Computed values

With r²SCAN, we obtain for InAgS2 (space group P21/m) a formation energy per atom of -0.53 eV per atom.

Calculations on PbCuF4 (space group I4/mcm) with r2SCAN+U yield a net magnetic moment μ of 0.00 μB/atom.

With r2SCAN+D4, we obtain for the (110) surface plane of CdLi2Ge (space group Fm-3m) a surface energy per unit area of 0.65 J/m2.

With optB86b-vdW, we obtain for Ga2GeTe3 (space group R3m) a formation energy per atom of -0.21 eV per atom.

Calculations on K3NaSeSCO3 (space group P3) with HSEsol yield a net magnetic moment μ of 0.00 μB/atom.

Calculations on ScCr3Te6 (space group P-31c) with r2SCAN+rVV10 yield a cell volume per atom of 26.6 Å3/atom.

With r²SCAN, we obtain for ZrIn2SrN4 (space group R3m) a net magnetic moment μ of 0.00 μB/atom.

Calculations on AlMn6W (space group Pmmm) with r²SCAN yield a calculated E_gap of 0.00 eV.

With r²SCAN, we obtain for HgBaGe2O6 (space group P21/c) a cell volume per atom of 16.8 Å3/atom.

With r²SCAN, we obtain for CoP2 (space group P21/c) a calculated E_g^dir of 0.22 eV.

With r2SCAN+rVV10, we obtain for α-Se2Br2 a formation energy per atom of -0.07 eV per atom.

With r²SCAN, we obtain for Fe2Se3 (space group C2/c) a cell volume per atom of 25.3 Å3/atom.